formula, space group, system, theory, mean transverse strain ε_trans [%]
indium gallium telluride (InGa3Te4), P3m1, +0.5% [1-100] uniaxial strain, PBE+D3(BJ), -0.165
Al2NP, R3m, -3% uniaxial strain along [1-100], PBEsol, 0.792